Simulation summary

Q: What does r2SCAN give for Gd2Nb3Ge4 (space group Pnma, orthorhombic)?
A: The average Bader charge of Gd is 1.41 e, the average Bader charge of Nb is 0.78 e and the average Bader charge of Ge is -1.29 e.

Task: estimate the r2SCAN+SOC result for Cs2HgZnF6 (space group Fm-3m).
Answer: spin-splitting energy ΔE (VB) 0.00 meV, k-linear spin-splitting coefficient of the valence band 0.00 eV Å, spin-splitting energy ΔE (CB) 0.00 meV and spin-splitting parameter α of the conduction band 0.00 eV Å

Q: What does r2SCAN+rVV10 give for C20H10O4 (space group P-1)?
A: The calculated smallest direct gap is 1.96 eV.

Task: estimate the r2SCAN+U result for Tl2MoCl2F4 (space group C2/m, monoclinic).
Answer: mean Tl Bader volume 29.4 Å³, mean Mo Bader volume 11.0 Å³, mean Cl Bader volume 28.3 Å³ and mean F Bader volume 15.7 Å³